Simulation summary

CoAl, (110) film, t ≈ 8 Å, outermost Al atoms replaced with Ti by PBEsol → work function 4.7 eV
AgCu2 (P-3m1), (10-10) surface, 11.7 Å film by LDA → work function 4.9 eV
ordered Hf0.4Zr0.6N(010) surface (Immm, #71), film thickness 6.8 Å by PBE → work function 2.2 eV
ZnIn2S4, Cl_{S} (next to 3 Zn) in a sheet, on 1 of 16 sublattice sites by PBE (remark: doubtful) → work function 5.4 eV
TiMoSe4, sheet by MS2 → work function 5.8 eV
VO2, (100) film, about 11 Å thick, with S for the outermost O by PBE (remark: doubtful) → work function 5.6 eV
Ni3S2, (10-11) film, t ≈ 12 Å, outermost Ni atoms replaced with Al by r2SCAN+rVV10 → work function 5.3 eV
TiTaSi2 (P-6m2), (11-20) surface, 7.3 Å film by PBEsol → work function 3.6 eV
Ge2SbAuTe5(11-20) surface (P3m1, #156), film thickness 8.5 Å by PBE → work function 4.6 eV
AgSb2AlSe5 (P3m1, #156), sheet, 2L by optB88-vdW (remark: doubtful) → work function 4.1 eV
YInN2(110) surface (P4/mmm, #123), film thickness 9.5 Å by RPBE → work function 3.5 eV
ordered Hf0.5Zr0.5Si(001) surface (P21/c, #14), film thickness 12.2 Å by PBE → work function 3.2 eV